[r2SCAN+U] TlVW2O8 in P-3m1: electron effective mass in the ab plane = 18 m0
[r2SCAN+rVV10] NaCaAcCl6 in P-31c: ΔE_hull = 100 meV atom⁻¹, cohesive energy Ec = 4.30 eV per atom, crystallographic density Dx = 3.15 g/cm^3, formation energy per atom including spin-orbit coupling = -2.628 eV per atom
[DFT (r2SCAN)] Co2Pt3Zn in P4/mmm: Co-projected spin moment magnitude from a calculation with spin-orbit coupling = 2.23 μB, total spin magnetization with SOC = 4.99 μB per formula unit
[DFT (r2SCAN)] MgTiCu4Zn2 in P4/mmm: mean Bader charge on magnesium atoms = 1.60 e, mean Bader charge on titanium atoms = 1.37 e, mean Bader charge on copper atoms = -0.67 e, mean Bader charge on zinc atoms = -0.14 e
[r2SCAN+U+rVV10] C4H6NiO6 in P2_1/c: antiferromagnetic ordering temperature = 18 K, MFA critical temperature Tc = 39 K, Weiss constant θ = -40 K
[hybrid DFT (HSE06)] Co3Ga in Fm-3m: calculated energy band gap = 0.00 eV
[DFT (r2SCAN)] Cu5In in P4/mmm: number of 3d electrons per copper atom in filled states = 9.8, band center ε_3d − EF of occupied Cu states = -3.05 eV, number of 5s electrons per indium atom in filled states = 1.2, band center ε_5s − EF of occupied In states = -6.48 eV, number of 5p electrons per indium atom in filled states = 2.6, band center ε_5p − EF of occupied In states = -4.17 eV
[r2SCAN+rVV10] NaVTe2 in C2/m: m(V) = 2.13 μB, m(Te) = -0.11 μB
[r2SCAN+rVV10] K3IBr6 in P2_1/c: iodine electric field gradient (Vzz) = -154 ×10²¹ V/m², I quadrupolar asymmetry parameter ηQ = 0.08, I quadrupolar coupling constant CQ (absolute value) = 2567 MHz, I NQR frequency ν_NQR (highest line) = 769 MHz
[DFT (r2SCAN)] Ta3C in R-3m (remark: metallic, and in good metals electrons carry most of the heat): Pugh ratio (K/G) = 4.62, speed of sound (longitudinal) = 4.53 km s⁻¹, transverse sound velocity = 1.86 km s⁻¹, average sound velocity = 2.10 km s⁻¹, TD = 253 K, lower limit of lattice thermal conductivity = 0.75 W/mK
[r2SCAN+U] SrMn2CrF8 in Cmmm: strontium electric field gradient (Vzz) = -7.19 ×10²¹ V/m², Sr quadrupolar asymmetry parameter ηQ = 0.99, Sr quadrupolar coupling constant CQ (absolute value) = 53.0 MHz, Sr NQR frequency ν_NQR (highest line) = 8.10 MHz, manganese electric field gradient (Vzz) = 2.54 ×10²¹ V/m², Mn quadrupolar asymmetry parameter ηQ = 0.95
[r2SCAN+rVV10] C22H32N2NiO10 in P1: electron effective mass = 35.00 m0